First-principles data

r2SCAN on HSE06 geometries gives the magnesium-aluminum pair (MgC–AlC) in cubic diamond (carbon) (charge 0, spin 1/2, about Cs symmetry, nucleus: C with 4 C at 1.53 to 1.55 Å, 2.43 Å from the atom with the most spin, mean of 4 alike) (remark: in a test radical the isotropic part was over 25% off the all-electron value) an isotropic ¹³C hyperfine coupling a of 11.3 MHz and an axial ¹³C hyperfine coupling b (A∥ = a + 2b) of 3.11 MHz. r2SCAN+rVV10 gives a surface O atom (bonded to Ge, and to Zr of the adsorbate; 0.1 Å above the adsorbate-free surface's top heavy atom) beside the adsorbed product of the step O-H* + ZrCl4 → O-ZrCl3* + HCl on germanium (100) surface (2×1) whose dimers each carry one hydrogen atom and one OH group, with all the groups on the same side of the row (at a coverage of 0.78/nm²) (remark: the product may have lower forms) a bond length O-Ge of 1.81 Å and a bond length O-Zr (to the adsorbate) of 1.91 Å. r2SCAN + T-matrix and Boltzmann transport gives an iron interstitial (Fe_i) in zincblende zinc(II) selenide [F-43m, no. 216] (1 × 10^20 defects per cm^3, each with charge +1 and 3 unpaired electrons, no phonon scattering by free carriers) (remark: this method missed its lab check on dopants that give free carriers; the defect's scattering is probably a little low; leaves out scattering by the defect's spin or reorientation) a lattice thermal conductivity at 200 K of 19.1 W/(m K), a lattice thermal conductivity at 400 K of 10.2 W/(m K) and a lattice thermal conductivity at 600 K of 6.74 W/(m K). PBE0-D3(BJ)//ωB97X-D3(BJ) gives an intermediate of the gas-phase protolysis Ru(CH3)Cp(CO)2 + CH3OH → Ru(CH3O)Cp(CO)2 + CH4 (singlet, in which the incoming O or N is bound to a CO's carbon) (remark: not checked against measurements) an enthalpy at 298 K relative to the separated reactants of 41.3 kJ/mol. optB88-vdW//rev-vdW-DF2 predicts that the reaction (CH3)2NNH2* → N(CH3)2* + NH2* on Ir(111) precovered with 7.8 Cl per nm² (1.03 nm² cell) (remark: the same calculation in rev-vdW-DF2 missed its lab check on clean surfaces' barriers; the barrier may be too high, as the path starts above the reactants' lowest state; the saddle has no imaginary mode on a rigid slab; the layer rearranges into a higher form than its reference, and a lower one may exist; the search may have missed a lower arrangement of the layer; any barrier to entering the layer is left out) has an energy of the transition state relative to the gas-phase reactant of 0.08 eV. r2SCAN on HSE06 geometries predicts that Hf on Al's site next to interstitial O in alpha-Al2O3 [R-3c] (charge +2, spin 1/2, about C1 symmetry, nucleus: Hf with 7 O at 1.98 to 2.45 Å, part of the defect, 2.45 Å from the atom with the most spin) has a net spin on the atom (in its Voronoi cell) of -0.003 electrons. RPBE ΔSCF on r2SCAN+rVV10 geometries predicts that a C atom (in C2H6N; bonded to 3 H and N; one of 4 alike) of the adsorbed product of the step Ti(NMe2)3* → Ti(NMe2)2* + NMe2* (earlier: Ti(NMe2)4 dissociates at its bond to NMe2) on bare (0001)-oriented ruthenium surface (at a coverage of 0.99/nm²) (remark: not checked against measurements; the product may have lower forms) has a core-level C 1s binding-energy shift (relative to C bonded to 3 H and N in gaseous Ti(NMe2)4, a mean over 8 such atoms, after adding the adsorbate-free surface's work function) of -0.55 eV. PBEsol on HSE06 geometries predicts that an O vacancy (charge 0; 0.4 Å into the amorphous HfO2 from the interface; nearest its centre are Zn at 1.7 Å, In at 1.9 Å and Hf at 2.3 Å) in a stack of amorphous HfO2 on amorphous In3GaZn2O8 (remark: atoms' shifts narrowly missed their lab check; one small model of the interface) has an initial-state Zn 2p binding-energy shift caused by the defect (one atom 1.7 Å from the defect's centre) of 0.22 eV, an initial-state In 3d binding-energy shift caused by the defect (one atom 1.9 Å from the defect's centre) of -0.24 eV, an initial-state Hf 4f binding-energy shift caused by the defect (one atom 2.3 Å from the defect's centre) of -0.02 eV, an initial-state O 1s binding-energy shift caused by the defect (one atom 2.4 Å from the defect's centre) of -0.11 eV, an initial-state O 1s binding-energy shift caused by the defect (one atom 2.5 Å from the defect's centre) of -0.02 eV and an initial-state Hf 4f binding-energy shift caused by the defect (one atom 2.6 Å from the defect's centre) of -0.23 eV. DFT (PBEsol) gives Al interstitial at the 60° 1/2⟨110⟩ dislocation in Al (aluminum) [Fm-3m, no. 225] (b = 1/2⟨110⟩, line direction ⟨110⟩, slip plane (111), defect spacing of 8.5 Å along the line) (remark: the same calculation in r2SCAN missed its lab check; may not be converged with the cell's size) a binding energy to the dislocation (positive if they attract) of 2.30 eV. r2SCAN+rVV10 gives the band of the antisymmetric C-H stretch of CH3 bonded to N (the lower in wavenumber of 2 such; 2 modes per cell) at the reacting site before the step O-Hf(C5H5)(NMe2)(OH)* + H2O → O-Hf(C5H5)(OH)2* + HNMe2 (earlier: HfCp(NMe2)3 binds at O-H and loses NMe2 as HNMe2, then H2O replaces the grafted group's NMe2 with OH, releasing HNMe2) on α-cristobalite SiO2(101) with 4.9 single silanols per nm² (1.6 nm² cell) (remark: such values missed their lab check in r2SCAN+rVV10) a harmonic wavenumber of the band's lowest mode of 2991 cm-1 and a harmonic wavenumber of the band's highest mode of 3001 cm-1. HSE06 hybrid DFT predicts that the titanium-nitrogen pair (TiHf–NO) in monoclinic hafnia [P2_1/c, no. 14] (S = 1/2 center of charge 0 and roughly C1 symmetry, on the O site coordinated by 3 Hf at 2.08 Å on average) (remark: this charge is never the stable one) has a net spin on all the Hf atoms of 0.00 electrons, a net spin on all the N atoms of 0.85 electrons, a net spin on all the O atoms of 0.18 electrons and a net spin on all the Ti atoms of -0.03 electrons. ωB97M-V//ωB97X-D3(BJ) predicts that the gas-phase silylation Pt(CH3)2(COD) + SiH2Cl2 → Pt(SiHCl2)(CH3)(COD) + CH4 (cod: 1,5-cyclooctadiene) (remark: not checked against measurements) has a transition-state enthalpy at 298 K (relative to the separated reactants, singlet path, step 1 of 2) of 44.2 kJ/mol. PBEsol at r2SCAN's lattice predicts that N on O's site next to a vacancy of O in wurtzite ZnO [P63mc] (charge +1, Cs symmetry, local vibrational mode: the 2nd highest of 3 found about its light atoms) (remark: its lab check passed, but had no case like this; may lie within the host's longitudinal optical band) has a harmonic wavenumber of 597 cm-1. DD-PBE0 predicts that a pair of hydrogen atoms in a single oxygen vacancy in a-InGaZnO4 at a low density of 4.75 g/cm³ (remark: a learned potential made the glass; not checked against measurements) has a standard deviation over sites of the transition level (+2/0) of 0.18 eV and a standard deviation over sites of the transition level (+2/0, after any downhill hop at each charge) of 0.18 eV. r2SCAN-D4//ωB97X-D3(BJ) gives the encounter complex of Al(CH3)2Cl and (CH3)3CNH2 in the gas-phase protolysis yielding Al((CH3)3CNH)(CH3)Cl and CH4 (spin singlet) (remark: not checked against measurements) an enthalpy at 298 K relative to the separated reactants of -129.5 kJ/mol. HSE06-D3(BJ)//r2SCAN+rVV10 predicts that the reaction PH2C(CH3)3(g) → PHC(CH3)3* + H* (dissociative adsorption; PHC(CH3)3 goes to the In atom and H to the Sb atom) at two bonded surface atoms (bare In and bare Sb) on bare InSb(110) surface (surface cell area 1.80 nm²) (remark: r2SCAN+rVV10 missed its lab check on barriers) has an activation barrier (from the adsorbed state) of 1.68 eV, a transition-state energy (relative to the separated reactants) of 0.41 eV and a reverse barrier of 0.93 eV. optB88-vdW//rev-vdW-DF2 predicts that Al(CH3)2Cl adsorbed on Al-terminated D023-ZrAl3(110) (remark: the same calculation in rev-vdW-DF2 missed its lab check on binding energies; some starts fell apart, so it may be short-lived) has a harmonic free energy of adsorption at 10 Pa (200 °C) of -0.05 eV, a harmonic free energy of adsorption at 10 Pa (300 °C) of 0.22 eV and a harmonic free energy of adsorption at 10 Pa (400 °C) of 0.50 eV. optB86b-vdW on r2SCAN geometries gives cadmium diffusion by exchange with a vacancy in RuAl (ruthenium aluminide) [Pm-3m, no. 221] (substituting for Ru, as a complex with a vacant Ru site) (remark: not checked against measurements) a solute-vacancy binding energy (positive if they attract) of 0.21 eV. ωB97M-V/C-PCM//B3LYP-D4 gives Si–C bond cleavage in the SiC or SiCO cluster model SiF3-CH2CH2SiH3 by HF2⁻ in aqueous solution (associative attack at 1 molar etchant, with 3 more water molecules included explicitly) (remark: this method missed its lab check) a Gibbs energy of the product complex relative to the separated reactants (25 °C) of -101.7 kJ/mol. TASK gives a Ga vacancy near the interface of pseudomorphic Al0.5Ga0.5N on GaN(0001) (4.2 Å into the GaN from interface 2, the N face, (000-1), of GaN against Al0.5Ga0.5N, at a site bonded to 4 N) (remark: one site in one model; the defect moves or rebonds away from this site; the same calculation in HSE06 missed its lab check) an effective correlation energy U (charge +3) of 0.86 eV. HSE06 hybrid DFT gives a vanadium atom occupying a boron lattice site in c-boron nitride (charge 0, spin 1, about Td symmetry, nucleus: B with 4 N at 1.56 Å, 3.61 Å from the atom with the most spin, mean of 6 alike) (remark: in a test radical the isotropic part was over 25% off the all-electron value) an isotropic ¹¹B hyperfine coupling a of 0.12 MHz and an axial ¹¹B hyperfine coupling b (A∥ = a + 2b) of 0.57 MHz. PBEsol ΔSCF on HSE06 geometries gives a Ge atom (bonded to 1 Si at 2.41 Å and 2 Ge at 2.45 to 2.52 Å; 2.1 Å from the defect's centre; 6.2 Å into the Si0.5Ge0.5 from the interface) at a Si vacancy (charge -1; spin moment 1 μB; 4.9 Å into the Si0.5Ge0.5 from the interface) in a stack of Si0.5Ge0.5 biaxially strained to match the underlying Si(001) substrate (remark: atoms' shifts narrowly missed their lab check; one small model of the interface) an initial-state part of the Ge 2p shift (relative to the mean line inside the Si0.5Ge0.5 without the defect) of -0.48 eV and a final-state (screening) part of the Ge 2p shift (relative to the mean line inside the Si0.5Ge0.5 without the defect) of -0.19 eV. r2SCAN+rVV10 predicts that CF2 adsorbed on GaN(10-10) with one NH2 on each top Ga and one H on each top N (molecular adsorption, coverage 1.01 nm⁻²) (remark: at best metastable, as a reacted form is lower in r2SCAN+rVV10) has a net Bader charge on the adsorbate of -0.32 e and a vacuum level shift on adsorption of 0.61 eV. LAK on r2SCAN geometries predicts that an In atom (neighbours O at 2.06, 2.10 and 2.10 Å; H at 1.68 Å; nearest metal Ga at 3.39 Å; 1.68 Å from the defect) at interstitial H (charge -1; as H on metal; nearest metals In at 1.7 Å, Ga at 2.7 Å, In at 2.8 Å, Ga at 2.8 Å and Ga at 3.4 Å) in amorphous In-Ga oxide (In:Ga = 1:1) (remark: such values missed their lab check, which had only other elements; a learned potential made the glass; usually not the lowest form at this charge) has a quadrupole coupling C_Q of ¹¹⁵In of -439 MHz and a field-gradient asymmetry η of 0.18.